Simulation summary

MgZrIrCo (F-43m), Pt substituting for Co, 1 in 8 by HSE06 hybrid DFT (remark: doubtful: it includes the strain energy of another functional's geometry) → substitutional energy -6.51 eV
rock-salt ScN, palladium-on-scandium substitution, sublattice concentration 1/16 by vdW-DF3-opt1 → substitutional energy 6.26 eV
tetragonal Pt3RuSr2Ge4 (P-4m2), silver-on-platinum substitution (4-fold site), sublattice concentration 1/9 by DFT (PBEsol) (remark: doubtful: it relaxed to a cell whose proportions differ from the given one's by over 8%) → substitutional energy 1.65 eV
tetragonal WO3 (P-421m), zinc-on-tungsten substitution, sublattice concentration 1/8 by optB88-vdW (remark: doubtful: it includes the strain energy of another functional's geometry) → substitutional energy 11.03 eV